| Formula | System | Theory | Remark | Result |
|---|---|---|---|---|
| amorphous InGaZnO4 of low density (5.53 g/cm³) | O atom (neighbours Ga at 1.82 Å (which has 4 O), Ga at 1.82 Å (3 O), In at 2.16 Å (6 O); 3.1 Å from the defect) at an O vacancy with one H 2.3 Å away (charge 0; as H on metal; the missing O was bonded to 1 Ga and 2 Zn; the metals nearest to the vacant site are Ga at 1.6 Å, Zn at 2.0 Å, Zn at 2.7 Å, Ga at 3.0 Å and Ga at 3.7 Å) | LAK on r2SCAN geometries | a learned potential made the glass; the structure isn't a minimum in HSE06; it may ionize in a larger cell; this form is never the stable one in HSE06 | site-projected s spin magnetisation (PAW sphere) 0.006 electrons; p-orbital spin population in the atom's PAW sphere 0.038 electrons |
| amorphous Ga$_{2}$O$_{3}$ | Ga atom (neighbours O at 1.85, 1.87, 1.89 and 2.06 Å; nearest metal Ga at 2.61 Å; 5.06 Å from the defect) at an O vacancy holding one H (charge 0; as H on metal; the missing O was bonded to 3 Ga; nearest metals Ga at 1.5 Å, Ga at 2.0 Å, Ga at 3.0 Å, Ga at 3.2 Å and Ga at 3.3 Å) | HSE06 on r2SCAN geometries | a learned potential made the glass; this form is never the stable one in HSE06 | site-projected s spin magnetisation (PAW sphere) 0.056 electrons; p-orbital spin population in the atom's PAW sphere 0.051 electrons; on-site d spin population (PAW sphere) 0.016 electrons |